crystal	symmetry	theory	result
BiMnO3 (bismuth manganese oxide)	R-3	r²SCAN+U	average volume per atom 12 Å^3/atom
NiMn2ReO6 (nickel manganese rhenium oxide)	R3	r²SCAN+U	average volume per atom 11 Å^3/atom
VW4SiB2	I4/mcm	DFT (r2SCAN)	average volume per atom 12 Å^3/atom
ScAsO4·H2O	C2/c	r²SCAN+rVV10	magnetic moment per atom 0.0 Bohr magnetons per atom